Simulation summary

Crystal & Space group & System & Functional & Result \\
\hline
Ac3MgIr & Pnma & - & r²SCAN+rVV10 & formation enthalpy -0.32 eV/atom \\
K2MgSiS4 & I-42m & - & a learned potential, on slabs that it relaxed and DFT didn't & mean surface energy γ of the equilibrium morphology (slabs relaxed by ML force field, not by DFT) 0.40 J/m²; percentage area of the dominant form in the equilibrium habit, from slabs optimised with a machine-learned interatomic potential and not DFT 54 %; flatness of the Wulff polyhedron based on surface slabs relaxed only with a machine-learned force field 1; equilibrium morphology elongation (slabs optimised with an ML potential, not with DFT) 2.34; sphericity of the equilibrium crystal shape from slabs relaxed with a machine-learning potential rather than DFT 0.85 \\
Sr4As2O & I4/mmm & - & r²SCAN+rVV10 & modulus of elasticity in shear 37 GPa; elastic modulus (E) 90 GPa \\
MgIn2SiP4 (102) surface & I-42m & - & r²SCAN+rVV10 & IP 5.56 eV \\
half-Heusler MnNiSb (110) surface & - & - & r2SCAN meta-GGA & work function 4.54 eV \\
LiBaAl3N4 & Cm & - & r²SCAN+rVV10 & magnetic moment per atom 0.00 μB/atom \\
CsZr3Te2 & P4/mmm & - & rev-vdW-DF2 & formation enthalpy -0.76 eV/atom \\
HfNi12Zn3 (100) surface & Im-3m & - & r2SCAN meta-GGA & surface energy γ 2.26 J/m² \\
Pd7PtIn2Al2 & Pmm2 & - & r²SCAN+rVV10 & bulk elastic modulus 174 GPa \\
Hf2TaO5N & P21/c & - & HSE06 hybrid DFT & computed energy band gap 3.58 eV \\
naquite (iron monosilicide) & - & (210) facet & r2SCAN meta-GGA & surface energy γ 2.13 J/m² \\
BiCu2SbS4 & Pmn21 & scheme: MBD-FI, parts: layers & HSE06+MBD-FI (on r²SCAN+D4's structures) & exfoliation energy at the HSE06+MBD-FI level 54.5 meV Å⁻² \\
KCuIn2Se4 & I-42m & - & r²SCAN+rVV10 & V/N 29.0 Å³/atom \\
BeSiP2 (110) surface & I-42d & - & r2SCAN meta-GGA & IP 5.85 eV \\
Y2ZnF8 & C2 & - & r2SCAN meta-GGA & mass per unit volume 4.45 g/cm^3; energy of cohesion 5.42 eV/atom \\
Y2CdGa3Ge & P21/m & - & r2SCAN meta-GGA & magnetic moment per atom 0.00 μB/atom \\